Computed values

With PBEsol on HSE06 geometries, we obtain for the (C_O + Sr_Hf) complex in monoclinic hafnia (P2_1/c, No. 14) (charge -1, spin 1/2, on the O site with 3 Hf at a mean 2.08 Å, about C1 symmetry, nucleus: Hf with 6 O at 2.02 to 2.29 Å and 1 C at 2.25 Å, 2.25 Å from the atom with the most spin) (remark: the isotropic part lacks core polarization) an A_iso(¹⁷⁷Hf) of -18.2 MHz and an axial part (A∥ − A_iso)/2 of the ¹⁷⁷Hf hyperfine tensor of 1.13 MHz.